formula, symmetry, method, result
stannite copper manganese tin selenide, -, DFT-r2SCAN, "rms displacement at 298 K (Cu, c) 0.147 Å; rms displacement at 298 K (Cu, perpendicular to c) 0.138 Å; rms displacement at 298 K (Mn, c) 0.126 Å; rms displacement at 298 K (Mn, perpendicular to c) 0.119 Å; rms displacement at 298 K (Sn, c) 0.101 Å; rms displacement at 298 K (Sn, perpendicular to c) 0.105 Å"
Al2Sr3N4, No. 52, DFT-r2SCAN, "rms displacement at 298 K (Sr, a) 0.084 Å; rms displacement at 298 K (Sr, b) 0.095 Å; rms displacement at 298 K (Sr, c) 0.090 Å; rms displacement at 298 K (Al, a) 0.070 Å; rms displacement at 298 K (Al, b) 0.064 Å; rms displacement at 298 K (Al, c) 0.073 Å"
Cd2MgSe2S, No. 36, r²SCAN+rVV10, "rms displacement at 298 K (Mg, a) 0.127 Å; rms displacement at 298 K (Mg, b) 0.124 Å; rms displacement at 298 K (Mg, c) 0.129 Å; rms displacement at 298 K (Cd, a) 0.136 Å; rms displacement at 298 K (Cd, b) 0.140 Å; rms displacement at 298 K (Cd, c) 0.148 Å"
beta-GaO(OH), Pmn21, DFT-r2SCAN, "rms displacement at 298 K (Ga, a) 0.056 Å; rms displacement at 298 K (Ga, b) 0.065 Å; rms displacement at 298 K (Ga, c) 0.062 Å; rms displacement at 298 K (O, a) 0.067 Å; rms displacement at 298 K (O, b) 0.067 Å; rms displacement at 298 K (O, c) 0.067 Å"
SrTiF6·2H2O, No. 14, DFT-r2SCAN, "rms displacement at 298 K (F, a) 0.166 Å; rms displacement at 298 K (F, b) 0.168 Å; rms displacement at 298 K (F, c) 0.167 Å"
YRbTe2, No. 194, r²SCAN+rVV10, "rms displacement at 298 K (Rb, c) 0.126 Å; rms displacement at 298 K (Rb, perpendicular to c) 0.143 Å; rms displacement at 298 K (Y, c) 0.112 Å; rms displacement at 298 K (Y, perpendicular to c) 0.098 Å; rms displacement at 298 K (Te, c) 0.104 Å; rms displacement at 298 K (Te, perpendicular to c) 0.103 Å"
GaPd2Zr2Sb, No. 122, DFT-r2SCAN, "rms displacement at 298 K (Zr, c) 0.068 Å; rms displacement at 298 K (Zr, perpendicular to c) 0.069 Å; rms displacement at 298 K (Pd, c) 0.072 Å; rms displacement at 298 K (Pd, perpendicular to c) 0.072 Å; rms displacement at 298 K (Ga, c) 0.076 Å; rms displacement at 298 K (Ga, perpendicular to c) 0.080 Å"
C4H12Cl2FeO4, No. 14, r²SCAN+rVV10, "rms displacement at 298 K (Fe, a) 0.123 Å; rms displacement at 298 K (Fe, b) 0.117 Å; rms displacement at 298 K (Fe, c) 0.126 Å; rms displacement at 298 K (H, a) 0.208 Å; rms displacement at 298 K (H, b) 0.204 Å; rms displacement at 298 K (H, c) 0.208 Å"
K2NiF4-type ZrBa2O4, -, DFT-r2SCAN, "rms displacement at 298 K (Ba, c) 0.074 Å; rms displacement at 298 K (Ba, perpendicular to c) 0.093 Å; rms displacement at 298 K (Zr, c) 0.070 Å; rms displacement at 298 K (Zr, perpendicular to c) 0.057 Å; rms displacement at 298 K (O, c) 0.100 Å; rms displacement at 298 K (O, perpendicular to c) 0.113 Å"
TlNbOBr4, C2, r²SCAN+rVV10, "rms displacement at 298 K (O, a) 0.147 Å; rms displacement at 298 K (O, b) 0.083 Å; rms displacement at 298 K (O, c) 0.141 Å; rms displacement at 298 K (Br, a) 0.136 Å; rms displacement at 298 K (Br, b) 0.145 Å; rms displacement at 298 K (Br, c) 0.134 Å"
MgSeO3·2H2O, No. 14, DFT-r2SCAN, "rms displacement at 298 K (Se, a) 0.082 Å; rms displacement at 298 K (Se, b) 0.088 Å; rms displacement at 298 K (Se, c) 0.084 Å; rms displacement at 298 K (O, a) 0.105 Å; rms displacement at 298 K (O, b) 0.110 Å; rms displacement at 298 K (O, c) 0.113 Å"
Fe4Zr4Si7, No. 139, DFT-r2SCAN, "rms displacement at 298 K (Zr, c) 0.054 Å; rms displacement at 298 K (Zr, perpendicular to c) 0.059 Å; rms displacement at 298 K (Fe, c) 0.059 Å; rms displacement at 298 K (Fe, perpendicular to c) 0.058 Å; rms displacement at 298 K (Si, c) 0.081 Å; rms displacement at 298 K (Si, perpendicular to c) 0.064 Å"